Ti₂NbAl₅ (No. 25) ((100) biaxial strain, ε∥ = -3%, ε⊥ = 0) was studied in GGA-PBE, where its average DOS within approximately ±0.2 eV of the Fermi level equals 0.462 states/eV per atom, its E(ε) − E(0) equals 27.12 meV/atom and its average in-plane stress (tensile positive) equals -9.189 GPa.